compound  system  theory  remark  shift of the vacuum level by the adsorbate (relative to the adsorbate-free surface) [eV]
α-cristobalite SiO2(101) with 4.9 single silanols per nm²  reacted Zr(NEtMe)4 (turned into C12H34N4Zr (with H2 from the slab, on O)), coverage 0.61 per nm²  r2SCAN on r2SCAN+rVV10 geometries  other products may be lower  -1.43